The neutral Va_{Se} defect in Y4AsSe3 (Pm-3m, No. 221) (Se-rich chemical potentials) was studied in r2SCAN, where its ΔEf equals 4.35 eV.
The neutral Va_{S} defect in Rh3In2S2 shandite (S-rich chemical potentials) was studied in r2SCAN, where its ΔEf equals 2.79 eV.
Within r2SCAN, the neutral Va_{Gd} defect in Gd2GeO5 (P21/c, No. 14) (Wyckoff position 4e at (0.03, 0.13, 0.23), Gd-rich limit) is found to have a ΔEf of 13.11 eV.
Within r2SCAN, the neutral Va_{Ag} defect in BaAgF6 (P-1, No. 2) (Ag-rich chemical potentials) is found to have a ΔEf of 7.18 eV.
The neutral Va_{N} defect in Ti3VN4 (Pm-3m, No. 221) (Wyckoff 3d, x = 0.5, y = 0, z = 0, nitrogen-rich growth conditions) was studied in r2SCAN, where its ΔEf equals 2.87 eV.
The neutral Va_{Fe} defect in Fe2Al3Si (Fd-3m, No. 227) (Fe-rich chemical potentials) was studied in r2SCAN, where its ΔEf equals 0.92 eV.
A neutral O vacancy in LuCuO3 (Pnma) (site 8d at 0.15 0.55 0.7, O-rich) was studied in r2SCAN, where its ΔEf equals 1.57 eV.
The neutral Va_{Ba} defect in Ba3YIr2O9 (P63/mmc, No. 194) (2b site (0, 0, 0.25), under Ba-rich conditions) was studied in r2SCAN, where its ΔEf equals 6.75 eV.
The neutral Va_{Rh} defect in V2NiRh5 (I4/mmm, No. 139) (2b site (0, 0, 0.5), under Rh-rich conditions) was studied in r2SCAN, where its ΔEf equals 2.50 eV.
Within r2SCAN, the neutral Va_{K} defect in potassium lutetium double phosphate (K3Lu(PO4)2) (P-3, No. 147) (1a site (0, 0, 0), K-rich conditions) is found to have a ΔEf of 4.92 eV.
The neutral Va_{Ti} defect in Al3TiN4 (Pm-3m, No. 221) (Ti-rich chemical potentials) was studied in r2SCAN, where its ΔEf equals 0.89 eV.
Within r2SCAN, the neutral Va_{N} defect in Cr3GaN (P-4m2, No. 115) (N-rich chemical potentials) is found to have a ΔEf of 2.36 eV.
The neutral Va_{P} defect in tungsten diphosphide (WP2) (Cmc21, No. 36) (4a site (0, 0.43, 0.88), P-rich conditions) was studied in r2SCAN, where its ΔEf equals 3.27 eV.
The neutral Va_{C} defect in barium carbonate (BaCO3) (Pmmn, No. 59) (C-rich chemical potentials) was studied in r2SCAN, where its ΔEf equals 6.48 eV.
The neutral Va_{Cr} defect in Cr3GeN (P-421m, No. 113) (Wyckoff position 4e at (0.21, 0.71, 0.43), Cr-rich limit) was studied in r2SCAN, where its ΔEf equals 0.63 eV.
Within r2SCAN, the neutral Va_{Cr} defect in CrNb3S6 (P6322, No. 182) (Cr-rich chemical potentials) is found to have a ΔEf of 1.71 eV.
A neutral Sn vacancy in SnGeO4 (I41md) (Sn-rich) was studied in r2SCAN, where its ΔEf equals 11.21 eV.
Within r2SCAN, the neutral Va_{Rh} defect in NiAs-type RhBi (P63/mmc, No. 194) (Rh-rich chemical potentials) is found to have a ΔEf of 0.25 eV.
Within r2SCAN, a neutral Ru vacancy in Ru2CrSn (Fm-3m) (Ru-rich) is found to have a ΔEf of 1.34 eV.
Within r2SCAN, the neutral Va_{S} defect in MgHgS2 (R3m, No. 160) (3a site (0, 0, 0.88), S-rich conditions) is found to have a ΔEf of 1.62 eV.
The neutral Va_{Ag} defect in Ag2Ta4O11 (R-3c, No. 167) (Ag-rich chemical potentials) was studied in r2SCAN, where its ΔEf equals 1.21 eV.
Within r2SCAN, the neutral Va_{Mn} defect in Mn2Pd7Au3 (Fmmm, No. 69) (Mn-rich chemical potentials) is found to have a ΔEf of 2.50 eV.
A neutral Te vacancy in RbMo3Te3 (P63/m) (Te-rich) was studied in r2SCAN+rVV10, where its ΔEf equals 2.79 eV.
Within r2SCAN+rVV10, a neutral Ge vacancy in Cu2GeTe3 (Imm2) (Ge-rich) is found to have a ΔEf of 0.83 eV.